{"formula": "IrTeI", "sg": "P-3", "xc": "r2SCAN+D4", "net spin moment [μB/atom]": 0.00}
{"formula": "Ti2Nb2AlC3", "sg": "P6_3/mmc", "xc": "DFT-r2SCAN", "average volume per atom [Å³ per atom]": 12.6}
{"formula": "CsV2F6", "sg": "Imma", "xc": "r2SCAN+U", "current spin polarization P (maximized over direction) [%]": 0.0, "largest altermagnetic band splitting [eV]": 0.00, "mean altermagnetic band splitting [eV]": 0.000, "energy gain of the most stable altermagnetic configuration over the lowest non-altermagnetic one [meV per magnetic atom]": -32.6}
{"formula": "HfNbBe4", "sg": "F-43m", "xc": "DFT-r2SCAN", "highest magnetic moment on any atom [Bohr magnetons]": 0.91, "J_s [T]": 0.35, "abs(P(E_F)) [%]": 44, "magnetic energy difference ΔE = E_other − E_FM (lowest-energy other order) [meV per magnetic atom]": 1}
{"formula": "CsNbS2", "sg": "P6_3/mmc", "xc": "HSE06+D3", "calculated band-gap energy [eV]": 0.38}
{"formula": "YNiBi2", "sg": "P4/nmm", "xc": "DFT-r2SCAN", "K_0 [GPa]": 71}
{"formula": "Ba2EuTaO6", "sg": "R-3", "xc": "DFT-r2SCAN", "average volume per atom [Å³ per atom]": 15.5}
{"formula": "K2TaCl6", "sg": "Fm-3m", "xc": "DFT-PBE", "net spin moment [μB/atom]": 0.11}
{"formula": "NaGdAu2Ge2", "sg": "P-3m1", "xc": "DFT-PBE", "average volume per atom [Å³ per atom]": 21.7}
{"formula": "Ta2NbB3S2", "sg": "P3m1", "xc": "r2SCAN+rVV10", "ρ_calc [g/cm3]": 8.44, "cohesive energy per atom [eV atom⁻¹]": 7.01, "Fermi-level density of states [per eV per atom]": 0.16}
{"formula": "CsCuThS3", "sg": "Cmcm", "xc": "DFT-r2SCAN", "net spin moment [μB/atom]": 0.00}
{"formula": "perovskite YGaO3", "sg": "Pnma", "xc": "PBEsol, quasi-harmonic to first order", "direction-averaged linear CTE at 300 K from PBEsol [10⁻⁶/K]": 8.9, "average linear thermal expansion coefficient from 300 to 1000 K calculated with PBEsol [10⁻⁶/K]": 10.4, "average Grüneisen parameter at 300 K (PBEsol)": 1.67}
{"formula": "Ti2Fe3Sb2", "sg": "R3m", "xc": "r2SCAN+rVV10", "average volume per atom [Å³ per atom]": 14.6}
{"formula": "KNbF6", "sg": "Cmcm", "xc": "DFT-PBE", "net spin moment [μB/atom]": 0.00}
{"formula": "KLaFe2O6", "sg": "P4/mmm", "xc": "DFT-r2SCAN", "net spin moment [μB/atom]": 0.00}
{"formula": "WC-type CrC", "xc": "DFT-PBE", "average volume per atom [Å³ per atom]": 8.3}